According to rev-vdW-DF2, a nanosheet of PbBr2 (lead(II) bromide) (space group Pnma) (3 layers thick) has an ionization potential (IP) of 7.00 eV.